compound & space group & system & theory & remark & result \\
\hline
IGZO & - & knocked-on oxygen atom, layered, Ga/Zn-ordered, axes b < a < c, PKA bonded to 1 Ga and 3 In, 182-atom supercell, 0 K, recoil ~3° off [010], 43° from the closest bond direction, impact parameter 0.2 Å to the O atom 3.3 Å ahead, single trajectory, recoil energy 15.7 eV & r2SCAN molecular dynamics & may be off, as a trajectory didn't conserve energy well & kinetic energy of the struck atom (at 2.45 fs) 15.16 eV; kinetic energy of the struck atom (at 4.09 fs) 14.13 eV; kinetic energy of the struck atom (at 5.74 fs) 12.64 eV; kinetic energy of the struck atom (at 8.33 fs) 10.32 eV; kinetic energy of the struck atom (at 12.17 fs) 8.92 eV; kinetic energy of the struck atom (at 18.64 fs) 6.83 eV \\
ordered In$_{0.5}$Ga$_{0.5}$As & - & knocked-on gallium atom, single 24.8 eV PKA trajectory in CuAu-ordered zinc blende, 144-atom cell, T = 0 K, struck atom bonded to 4 As, kick [0.32 -1 -0.62] at 23° from the nearest bond, line passing 1.0 Å from the As atom 2.3 Å ahead & r2SCAN molecular dynamics & - & kinetic energy of the struck atom (at 5.4 fs) 23.64 eV; kinetic energy of the struck atom (at 8.21 fs) 21.64 eV; kinetic energy of the struck atom (at 12.76 fs) 15.71 eV; kinetic energy of the struck atom (at 18.35 fs) 9.75 eV; kinetic energy of the struck atom (at 27.12 fs) 9.19 eV; kinetic energy of the struck atom (at 40 fs) 8.03 eV \\
silicon dioxide & - & knocked-on silicon atom, α-quartz type, 4-fold O coordination, 180 atoms per supercell, 0 K, a single 35.7 eV knock-on event about 3° off [11$\bar{2}$0], at 56° to the vector to a bonded atom, aimed 0.3 Å wide of the Si atom 4.9 Å downrange & r2SCAN molecular dynamics & - & kinetic energy of the struck atom (at 415.09 fs) 0.14 eV \\
aluminium fluoride & - & knocked-on aluminum atom, α-AlF$_3$ structure, struck atom bonded to 6 F, 176-atom cell, T = 0 K, recoil along [1 -0.14 -0.86 -0.18] (four-index hexagonal axes), 22° off the nearest bond vector, passing 0.5 Å from the F atom 4.1 Å ahead, one 56.3 eV recoil run & r2SCAN molecular dynamics & - & kinetic energy of the struck atom (at 3.37 fs) 46.61 eV; kinetic energy of the struck atom (at 5.11 fs) 31.17 eV; kinetic energy of the struck atom (at 7.07 fs) 22.47 eV; kinetic energy of the struck atom (at 10.78 fs) 19.79 eV; kinetic energy of the struck atom (at 16.58 fs) 17.01 eV; kinetic energy of the struck atom (at 24.55 fs) 13.91 eV \\
AlSb & F-43m & recoiling Al atom, bonded to 4 Sb, 144-atom cell at 0 K, kicked about 3° off [-1-1-1], 68° from pointing at a bonded neighbour, on a line that passes 2.3 Å from the Sb atom 4.6 Å ahead, one trajectory after a recoil of 24.8 eV & r2SCAN molecular dynamics & - & kinetic energy of the struck atom (at 35.62 fs) 17.71 eV; kinetic energy of the struck atom (at 54.31 fs) 6.01 eV; kinetic energy of the struck atom (at 80.8 fs) 7.18 eV; kinetic energy of the struck atom (at 120.89 fs) 8.79 eV; kinetic energy of the struck atom (at 179.8 fs) 4.30 eV; kinetic energy of the struck atom (at 271 fs) 0.37 eV \\
hafnia & - & knocked-on oxygen atom, 192-atom baddeleyite supercell (monoclinic, a < b < c, β = 99°) at 0 K, recoiling atom bonded to 3 Hf, launched along [0.28 -0.91 -1] 45° away from a bonded-neighbour direction, passing the O atom 2.5 Å ahead at 0.3 Å, one trajectory, recoil energy 39.1 eV & r2SCAN molecular dynamics & the pseudopotentials are a few % off in the closest collision & kinetic energy of the struck atom (at 314.31 fs) 0.10 eV; kinetic energy of the struck atom (at 468.05 fs) 0.16 eV \\
aluminum arsenide & F$\bar{4}$3m & knocked-on arsenic atom, struck atom bonded to 4 Al, 17.2 eV transferred, single event, 144 atoms per cell, 0 K, initial momentum along [0.17 -1 0.01], 48° off the direction to a bonded atom, Al lying 4.4 Å downrange at a lateral offset of 1.6 Å & r2SCAN molecular dynamics & - & kinetic energy of the struck atom (at 61.28 fs) 4.69 eV; kinetic energy of the struck atom (at 93.47 fs) 1.32 eV; kinetic energy of the struck atom (at 137.3 fs) 0.71 eV; kinetic energy of the struck atom (at 200.6 fs) 1.11 eV; kinetic energy of the struck atom (at 302.87 fs) 0.29 eV; kinetic energy of the struck atom (at 453.83 fs) 0.13 eV \\